compound  space group  method  result
NaBeF3  C2/c, #15  DFT-r2SCAN  mean Bader effective charge QB of Na 0.91 e; mean Bader effective charge QB of Be 1.78 e; mean Bader effective charge QB of F -0.90 e
PaOTeBr  R3m, #160  r2SCAN+rVV10  electron effective mass m* 4.20 m_e
MgInSn2  P4/mmm, #123  DFT-r2SCAN  In–Sn nearest-neighbor distance 3.25 Å; Mg–Sn nearest-neighbor distance 3.25 Å
Ti4VGa3  I4/mcm, #140  DFT-r2SCAN  rigidity modulus 79.0 GPa; Young's modulus E 196 GPa; ν 0.24; mass density 5.93 g/cc; bulk modulus (K) 127 GPa; A^U 0.26
MnS2  Pnnm, #58  DFT-r2SCAN  second-order elastic constant C44 40.7 GPa; second-order elastic constant C55 35.3 GPa; second-order elastic constant C66 29.5 GPa
Ba2As2S5  Pca21, #29  r2SCAN+rVV10  second-order elastic constant C44 18.8 GPa; second-order elastic constant C55 18.8 GPa; second-order elastic constant C66 22.5 GPa
Gd3Au3Sb4  I-43d, #220  DFT-HSE06  calculated band-gap energy 0.93 eV
Ba2MgAs2  Ibam, #72  r2SCAN+rVV10 shifted to the HSE06 gap  refractive index in the long-wavelength limit 2.84; high-frequency dielectric constant ε∞ 8.06; n at 589 nm 3.39; zero-frequency electronic birefringence Δn(0) 0.134; optical birefringence at 589 nm 0.280; photon energy at which the direct absorption coefficient reaches 1 μm⁻¹ 1.31 eV
Ti6Nb2Pd  P-1  DFT-r2SCAN  calculated band-gap energy 0.00 eV
Rh4CuGa5  P4/mmm, #123  DFT-r2SCAN  resistivity × MFP, worst axis 18.5 ×10⁻¹⁶ Ω m²
Na2LiCrCl6  R3  DFT-HSE06  calculated Eg^dir 4.06 eV
KTlCuCl3  Cmcm, #63  DFT-HSE06  calculated Eg^dir 3.17 eV; calculated fundamental gap including spin–orbit effects 3.01 eV; calculated SOC-corrected minimum direct gap 3.03 eV
Cs2BH4  P21/m, #11  r2SCAN+rVV10  B–H nearest-neighbor distance 1.23 Å; Cs–H nearest-neighbor distance 3.07 Å
CdAs2  Pna21, #33  r2SCAN+rVV10  Cd-site Vzz -4.79 ×10²¹ V/m²; EFG asymmetry (Cd) 0.91
Li2TaNbRu2Ge2  P-4m2, #115  DFT-r2SCAN  in-plane electron effective mass m*ab 0.43 m_e; c-axis electron effective mass 0.32 m_e
Sr2NpO2N2  I4/mmm  DFT-r2SCAN  Np–N nearest-neighbor distance 2.09 Å; Np–O nearest-neighbor distance 2.17 Å; Sr–O nearest-neighbor distance 2.43 Å